First-principles data

With DFT (r2SCAN), we obtain for Co solute atom at the [001] symmetric tilt Σ5 (310) grain boundary in face-centred cubic Rh (solute concentration at the boundary of 1 atom/0.91 nm²) (remark: only its sign was checked against measurements) a Δ(2γ_int) per solute atom in the Rice-Wang model, solute in the as-cleaved position (negative = embrittling) of 0.05 eV and a change in work of separation per unit area (solute left in its as-cleaved position) of 0.01 J/m2. With DFT (PBEsol), we obtain for S substituting for Al at the coincidence interface of Al3Sc(111) with Ta-terminated WC-type TaN(0001) (one solute atom per 0.87 nm², matched at 1:4 surface cells, rotated by 0°, TaN strained by -1.6% and -1.6%) (remark: the same calculation in r2SCAN missed its lab check; an idealized interface, with no sites tried inside the TaN; the conductor would break within itself first) a Rice-Wang ΔW$_{sep}$ per solute, solute retained on the cleaved Al$_{3}$Sc surface (< 0 embrittling) of -1.31 eV. Calculations on Th solute atom at the [1$\bar{1}$0]-axis Σ11 symmetric tilt CSL boundary on the (113) plane of fcc Ir (solute concentration at the boundary of 1 atom/0.86 nm²) with DFT (r2SCAN) (remark: only its sign was checked against measurements) yield a Rice-Wang change in cleavage work per impurity atom (negative when embrittling), impurity at its minimum-energy site on either cleaved surface of -3.77 eV and a Δ(2γ_int), solute at its most stable site on either fracture surface of -0.70 J/m2. With DFT (r2SCAN), we obtain for oxygen at the Σ3 (112)[1$\bar{1}$0] symmetric tilt grain boundary in fcc copper (solute concentration at the boundary of 1 atom/0.63 nm²) (remark: only its sign was checked against measurements) a Δ(2γ_int) per solute atom in the Rice-Wang model, solute in the as-cleaved position (negative = embrittling) of -1.21 eV and a change in work of separation per unit area (solute left in its as-cleaved position) of -0.31 J/m2. Calculations on W(H) Σ3 (111)/[1$\bar{1}$0] symmetric tilt grain boundary, bcc W host with H at the boundary (solute concentration at the boundary of 1 atom/0.70 nm²) with DFT (PBEsol) (remark: only its sign in r2SCAN was checked against measurements) yield a Rice-Wang change in cleavage work per impurity atom (negative when embrittling), impurity at its minimum-energy site on either cleaved surface of -0.33 eV. Calculations on Zr-doped Σ5 (210)[001] symmetric tilt grain boundary of bcc Mo (solute concentration at the boundary of 1 atom/0.89 nm²) with DFT (r2SCAN) (remark: only its sign was checked against measurements) yield a Δ(2γ_int) per solute atom in the Rice-Wang model, solute in the as-cleaved position (negative = embrittling) of -0.34 eV and a change in work of separation per unit area (solute left in its as-cleaved position) of -0.06 J/m2. Calculations on Ru substituting for Si at the (011) twin boundary in C54 TiSi2 (one solute atom per 1.13 nm², with a the shortest axis and c the longest) with DFT (PBEsol) (remark: not checked against measurements; the fracture surfaces are metastable) yield a Rice-Wang change in cleavage work per impurity atom (negative when embrittling), impurity at its minimum-energy site on either cleaved surface of -0.88 eV. With DFT (r2SCAN), we obtain for P substituting for Cu at the Σ5 (310)[001] symmetric tilt grain boundary in θ-CuAl$_{2}$ (solute concentration at the boundary of 1 atom/0.91 nm²) (remark: not checked against measurements) a Δ(2γ_int) per solute atom in the Rice-Wang model, solute in the as-cleaved position (negative = embrittling) of -0.76 eV, a change in work of separation per unit area (solute left in its as-cleaved position) of -0.13 J/m2 and an as-cleaved fracture-surface segregation energy relative to substitutional solute in bulk CuAl$_{2}$ (negative = attractive) of -1.22 eV. Calculations on S substituting for Mo at the coincidence interface of tetragonal MoSi2(110) with two sheets of graphene (solute density one per 0.71 nm², 4:13 coincidence cell, 13.9° rotation, graphene strained by 2.1% and 1.8%) with rev-vdW-DF2 (remark: the same calculation in r2SCAN missed its lab check; an idealized interface, with no sites tried inside the graphene) yield a Rice-Wang ΔW$_{sep}$ per solute, solute retained on the cleaved MoSi$_{2}$ surface (< 0 embrittling) of -1.57 eV. Calculations on interfacial Cl in the Cu(111)/N-TiN(111) coincidence interface (N-terminated TiN) (area per solute 0.66 nm², supercell with 4:3 surface cells, rotation angle 30°, in-plane strains in TiN of -2.4% and -2.4%) with DFT (PBEsol) (remark: the same calculation in r2SCAN missed its lab check; an idealized interface, with no sites tried inside the TiN) yield a Rice-Wang ΔW$_{sep}$ per solute, solute retained on the cleaved TiN surface (< 0 embrittling) of -2.83 eV. With RPBE, we obtain for Al on Mo sites at the (211) twin boundary in C11b MoSi$_{2}$ (solute concentration at the boundary of 1 atom/0.85 nm²) (remark: not checked against measurements) a Rice-Wang change in cleavage work per impurity atom (negative when embrittling), impurity at its minimum-energy site on either cleaved surface of -1.62 eV. Calculations on fcc Al Σ9 (221)[1$\bar{1}$0] symmetrical tilt grain boundary with Cu impurity (solute concentration at the boundary of 1 atom/0.96 nm²) with RPBE (remark: only its sign in r2SCAN was checked against measurements) yield a Rice-Wang change in cleavage work per impurity atom (negative when embrittling), impurity at its minimum-energy site on either cleaved surface of 0.12 eV. With DFT (r2SCAN), we obtain for N at the [0001] Σ13 (31$\bar{4}$0) symmetric tilt grain boundary in hcp Ru (solute concentration at the boundary of 1 atom/0.83 nm²) (remark: only its sign was checked against measurements; the host has moments that may be an artifact) a Δ(2γ_int) per solute atom in the Rice-Wang model, solute in the as-cleaved position (negative = embrittling) of -1.01 eV and a change in work of separation per unit area (solute left in its as-cleaved position) of -0.19 J/m2. With DFT (PBEsol), we obtain for interfacial In in the Cu(111)/bcc-Ta(110) coincidence-lattice supercell (0.78 nm² of interface per solute atom, supercell with 14:10 surface cells, rotation angle 10.2°, in-plane strains in Ta of 3.1% and -2.7%) (remark: the same calculation in r2SCAN missed its lab check; an idealized interface, with no sites tried inside the Ta; the conductor would break within itself first) an effect of solute on work of separation, per solute atom, Rice-Wang (positive = cohesion-enhancing, negative = embrittling), Cu-side fracture surface carrying the solute of -0.90 eV. With DFT (PBEsol), we obtain for Cl substituting for Co at the coincidence interface of Si-terminated CoSi2(111) with Ti(0001) (0.86 nm² of interface per solute atom, supercell with 7:12 surface cells, rotation angle 10.9°, in-plane strains in Ti of -2.2% and -2.2%) (remark: the same calculation in r2SCAN missed its lab check; an idealized interface, with no sites tried inside the Ti; the partner has distorted; the fracture surfaces are metastable; a lower, rearranged form isn't counted; the interface was relaxed in a higher electronic state; the conductor would break within itself first) an effect of solute on work of separation, per solute atom, Rice-Wang (positive = cohesion-enhancing, negative = embrittling), Ti-side fracture surface carrying the solute of -4.40 eV. Calculations on Si at the coincidence interface of W(001) with TiN(001) (one solute atom per 0.80 nm², matched at 8:9 surface cells, rotated by 45°, TiN strained by -0.2% and -0.2%) with RPBE (remark: the same calculation in r2SCAN missed its lab check; an idealized interface, with no sites tried inside the TiN) yield an effect of solute on work of separation, per solute atom, Rice-Wang (positive = cohesion-enhancing, negative = embrittling), W-side fracture surface carrying the solute of -0.95 eV. With DFT (r2SCAN), we obtain for interstitial C at the coincidence interface of B20 CoSi(001) with Ta-terminated WC-type TaN(0001) (area per solute 1.54 nm², supercell with 8:21 surface cells, rotation angle 0°, in-plane strains in TaN of -0.5% and -1.5%) (remark: this method missed its lab check; an idealized interface, with no sites tried inside the TaN; the host has moments that may be an artifact; the interface was relaxed in a higher electronic state; a lower, rearranged form isn't counted; the conductor would break within itself first) a Rice-Wang ΔW$_{sep}$ per solute, solute retained on the cleaved CoSi surface (< 0 embrittling) of 1.00 eV and a solute effect on work of separation, ΔW$_{sep}$ per unit area, solute on the CoSi cleavage surface of 0.10 J/m2. With DFT (PBEsol), we obtain for interstitial B at the Si-terminated CoSi$_{2}$(111)/N-terminated WC-type TaN(0001) coincidence interface (area per solute 0.86 nm², supercell with 7:12 surface cells, rotation angle 10.9°, in-plane strains in TaN of -2.2% and -2.2%) (remark: the same calculation in r2SCAN missed its lab check; an idealized interface, with no sites tried inside the TaN; a lower structure may exist; the clean interface may be only metastable; the conductor would break within itself first; the fracture surfaces are metastable) a Rice-Wang ΔW$_{sep}$ per solute, solute retained on the cleaved TaN surface (< 0 embrittling) of -1.48 eV. With DFT (PBEsol), we obtain for interstitial C at the coincidence interface of tetragonal MoSi2(110) with N-terminated WC-type TaN(0001) (one solute atom per 0.71 nm², matched at 4:9 surface cells, rotated by 0.1°, TaN strained by 2.8% and 2.5%) (remark: the same calculation in r2SCAN missed its lab check; an idealized interface, with no sites tried inside the TaN; the fracture surfaces are metastable) a Rice-Wang ΔW$_{sep}$ per solute, solute retained on the cleaved MoSi$_{2}$ surface (< 0 embrittling) of -0.21 eV. Calculations on C at the coincidence interface of Ru(0001) with N-terminated TiN(111) (one solute atom per 1.01 nm², matched at 16:13 surface cells, rotated by 13.9°, TiN strained by 0.3% and 0.3%) with RPBE (remark: the same calculation in r2SCAN missed its lab check; an idealized interface, with no sites tried inside the TiN) yield a Rice-Wang ΔW$_{sep}$ per solute, solute retained on the cleaved TiN surface (< 0 embrittling) of -0.60 eV. Calculations on Co at the coincidence interface of Ru(0001) with two sheets of graphene (one solute atom per 0.82 nm², matched at 13:16 surface cells, rotated by 13.9°, graphene strained by -1% and -1%) with RPBE+D4 (remark: the same calculation in r2SCAN missed its lab check; an idealized interface, with no sites tried inside the graphene) yield an effect of solute on work of separation, per solute atom, Rice-Wang (positive = cohesion-enhancing, negative = embrittling), Ru-side fracture surface carrying the solute of 0.08 eV. Calculations on Si replacing Al at the Σ7 (321) symmetric tilt boundary about [$\bar{1}$11] in CsCl-type RuAl (solute concentration at the boundary of 1 atom/1.00 nm²) with RPBE (remark: not checked against measurements) yield a Rice-Wang change in cleavage work per impurity atom (negative when embrittling), impurity at its minimum-energy site on either cleaved surface of 0.12 eV. Calculations on interfacial Cu in the Ir(111)/Ta-TaN(0001) coincidence interface (Ta-terminated TaN, WC structure type) (area per solute 1.02 nm², supercell with 16:13 surface cells, rotation angle 13.9°, in-plane strains in TaN of 2.7% and 2.7%) with RPBE (remark: the same calculation in r2SCAN missed its lab check; an idealized interface, with no sites tried inside the TaN; the conductor would break within itself first) yield a Rice-Wang ΔW$_{sep}$ per solute, solute retained on the cleaved TaN surface (< 0 embrittling) of -0.58 eV. With DFT (r2SCAN), we obtain for Cu substituting for Si at the coincidence interface of tetragonal MoSi2(110) with Ti-terminated TiN(111) (one solute atom per 0.71 nm², matched at 4:9 surface cells, rotated by 0.1°, TiN strained by 0.9% and 0.6%) (remark: this method missed its lab check; an idealized interface, with no sites tried inside the TiN; the conductor would break within itself first) a Rice-Wang ΔW$_{sep}$ per solute, solute retained on the cleaved TiN surface (< 0 embrittling) of 0.39 eV and a solute effect on work of separation, ΔW$_{sep}$ per unit area, solute on the TiN cleavage surface of 0.09 J/m2. Calculations on O at the coincidence-site-lattice (CSL) interface of Cu(111) and trigonal Ta$_{2}$N(0001) with Ta termination (area per solute 0.72 nm², supercell with 13:9 surface cells, rotation angle 13.9°, in-plane strains in Ta$_{2}$N of -1.2% and -1.2%) with DFT (PBEsol) (remark: the same calculation in r2SCAN missed its lab check; an idealized interface, with no sites tried inside the Ta2N; the conductor would break within itself first) yield a Rice-Wang ΔW$_{sep}$ per solute, solute retained on the cleaved Ta$_{2}$N surface (< 0 embrittling) of -2.91 eV. With RPBE, we obtain for interstitial H at the Σ11 (113)[1-10] symmetric tilt grain boundary in fluorite NiSi2 (one solute atom per 0.72 nm²) (remark: not checked against measurements) a Rice-Wang change in cleavage work per impurity atom (negative when embrittling), impurity at its minimum-energy site on either cleaved surface of -0.57 eV. Calculations on Al substituting for W at the (211) twin boundary in C11b WSi2 (one solute atom per 0.85 nm²) with RPBE (remark: not checked against measurements) yield a Rice-Wang change in cleavage work per impurity atom (negative when embrittling), impurity at its minimum-energy site on either cleaved surface of -1.80 eV. Calculations on Cl substituting for Ti at the coincidence interface of C54 TiSi2(001) with Ru(0001) (area per solute atom 0.79 nm², surface unit cell ratio 1:3, rotation angle 29.9°, Ru strain 2% and 1.4%, axis convention a < b < c) with DFT (PBEsol) (remark: the same calculation in r2SCAN missed its lab check; an idealized interface, with no sites tried inside the Ru; the conductor would break within itself first) yield a Rice-Wang ΔW$_{sep}$ per solute, solute retained on the cleaved TiSi$_{2}$ surface (< 0 embrittling) of -5.09 eV. With DFT (PBEsol), we obtain for P substituting for Al at the Σ9 (221)[1-10] symmetric tilt grain boundary in CsCl-type NiAl (one solute atom per 0.74 nm²) (remark: not checked against measurements; the cut leaves faces that lie above the crystal's plain ones) a Rice-Wang change in cleavage work per impurity atom (negative when embrittling), impurity at its minimum-energy site on either cleaved surface of -1.05 eV. With DFT (r2SCAN), we obtain for interstitial O at the coincidence interface of tetragonal MoSi2(110) with β-Si3N4(0001) (area per solute 0.53 nm², supercell with 3:1 surface cells, rotation angle 29.9°, in-plane strains in Si$_{3}$N$_{4}$ of 3.1% and 2.8%) (remark: this method missed its lab check; an idealized interface, with no sites tried inside the Si3N4; the fracture surfaces are metastable) a Rice-Wang ΔW$_{sep}$ per solute, solute retained on the cleaved MoSi$_{2}$ surface (< 0 embrittling) of -0.50 eV and a solute effect on work of separation, ΔW$_{sep}$ per unit area, solute on the MoSi$_{2}$ cleavage surface of -0.15 J/m2. With RPBE, we obtain for interstitial B at the metastable form of the coincidence interface of Si-terminated NiSi2(111) with O-terminated α-quartz SiO2(0001) (area per solute 0.88 nm², supercell with 7:4 surface cells, rotation angle 19.1°, in-plane strains in SiO$_{2}$ of 2.4% and 2.4%) (remark: the same calculation in r2SCAN missed its lab check; an idealized interface, with no sites tried inside the SiO2; the partner has distorted; the clean interface may be only metastable; the conductor would break within itself first; the fracture surfaces are metastable; the bare oxygen-rich face may have a lower form) a Rice-Wang ΔW$_{sep}$ per solute, solute retained on the cleaved NiSi$_{2}$ surface (< 0 embrittling) of -0.10 eV. With DFT (PBEsol), we obtain for interfacial W in the Ir(111)/Ti-TiN(111) coincidence interface (Ti-terminated TiN) (area per solute 1.02 nm², supercell with 16:13 surface cells, rotation angle 13.9°, in-plane strains in TiN of 0.8% and 0.8%) (remark: the same calculation in r2SCAN missed its lab check; an idealized interface, with no sites tried inside the TiN; the conductor would break within itself first) an effect of solute on work of separation, per solute atom, Rice-Wang (positive = cohesion-enhancing, negative = embrittling), Ir-side fracture surface carrying the solute of -0.42 eV.